Computed values

| Formula | Case | Functional | Result |
|---|---|---|---|
| Mg-doped layered hexagonal ZnO (33.3% of cation sites, layers held flat) | in-plane cell vectors of the wurtzite phase's (0001) plane scaled by +3% biaxial strain, one special quasi-random Zn₃₂Mg₁₆O₄₈ cell | r²SCAN+rVV10 | average effective coordination number of Zn 3.9; average first-shell bond length of Zn 1.969 Å; average effective coordination number of Mg 4.4; average first-shell bond length of Mg 1.981 Å; average effective coordination number of O 4.1; average first-shell bond length of O 1.974 Å |
| zb-ZnO:Ti with Ti on 2.08% of cation sites and compensating cation vacancies on 2.08% | fully relaxed, single Zn₄₆TiO₄₈ SQS | r²SCAN+rVV10 | average effective coordination number of Zn 4.0; average first-shell bond length of Zn 1.963 Å; average effective coordination number of Ti 3.9; average first-shell bond length of Ti 1.830 Å; average effective coordination number of O 3.9; average first-shell bond length of O 1.959 Å |
| Be-substituted wurtzite ZnO (25% cation-site substitution) | (0001) epitaxial film, -1% biaxial strain, alloy modeled by one Zn₃₆Be₁₂O₄₈ SQS | r²SCAN+rVV10 | average effective coordination number of Zn 4.0; average first-shell bond length of Zn 1.951 Å; average effective coordination number of Be 3.9; average first-shell bond length of Be 1.678 Å; average effective coordination number of O 3.4; average first-shell bond length of O 1.836 Å |
| zinc blende ZnO with Be on 8.33% of the cation sites | stress-free, one quasi-random Zn44Be4O48 cell | r²SCAN+rVV10 | average effective coordination number of Zn 4.0; average first-shell bond length of Zn 1.963 Å; average effective coordination number of Be 4.0; average first-shell bond length of Be 1.687 Å; average effective coordination number of O 3.8; average first-shell bond length of O 1.921 Å |
| zinc-doped tetragonal ZrO₂ (space group P42/nmc) with Zn on 3.12% of its cation sites and compensating vacancies on 1.56% of its O sites | -2% biaxial strain relative to the polar phase's (001) plane, lowest-energy orientation for this phase, one Zr₃₁ZnO₆₃ SQS cell | r²SCAN+rVV10 | average effective coordination number of Zn 3.7; average first-shell bond length of Zn 1.976 Å; average effective coordination number of Zr 6.6; average first-shell bond length of Zr 2.146 Å; average effective coordination number of O 3.3; average first-shell bond length of O 2.142 Å |
| polar orthorhombic (Pca21) Hf0.5Zr0.5O2 with Zn on 3.12% of the cation sites and compensating vacancies on 1.56% of the O sites | (111) film at 0% biaxial strain, one quasi-random Zr16Hf15ZnO63 cell | r²SCAN+rVV10 | average effective coordination number of Zn 5.0; average first-shell bond length of Zn 2.084 Å; average effective coordination number of Hf 6.7; average first-shell bond length of Hf 2.128 Å; average effective coordination number of Zr 6.7; average first-shell bond length of Zr 2.144 Å |
| Sr-substituted wurtzite ZnO (25% cation-site substitution) | fully relaxed, single Zn₃₆Sr₁₂O₄₈ SQS | r²SCAN+rVV10 | average effective coordination number of Zn 4.0; average first-shell bond length of Zn 1.984 Å; average effective coordination number of Sr 4.2; average first-shell bond length of Sr 2.384 Å; average effective coordination number of O 3.4; average first-shell bond length of O 2.009 Å |
| wurtzite ZnO with Se on 8.33% of the anion sites | stress-free, Zn48O44Se4 cell | r²SCAN+rVV10 | average effective coordination number of Zn 3.8; average first-shell bond length of Zn 1.982 Å; average effective coordination number of O 4.0; average first-shell bond length of O 1.976 Å; average effective coordination number of Se 4.3; average first-shell bond length of Se 2.397 Å |